Simulation summary

According to r2SCAN+SOC, Ta3WMo4Ru4Pt4 (Immm) (remark: doubtful: it includes the strain energy of another functional's geometry) has an energy relative to the composition-weighted average of WMoRuPt and TaMoRuPt in their Pmmm forms of -4.702 meV atom⁻¹.
At the r2SCAN+SOC level, TaWMo2Ru2Pt2 (Cmmm) (remark: doubtful: it includes the strain energy of another functional's geometry) shows an energy relative to the composition-weighted average of WMoRuPt and TaMoRuPt in their Pmmm forms of -2.846 meV atom⁻¹.